Computed values

crystal & space group & theory & atomisation energy per atom [eV/atom] & lab value \\
\hline
BeCaSi$_2$N$_4$ & I$\bar{4}$, #82 & AFQMC & 5.420 & - \\
RbCl & P63/mmc & AFQMC & 3.296 & RbCl (Fm-3m): cohesive energy = 639 kJ/mol (heats of formation) \\
BeNaAs & P4/nmm, #129 & AFQMC & 3.015 & - \\
CsKH2O2 & P1 & AFQMC & 3.396 & - \\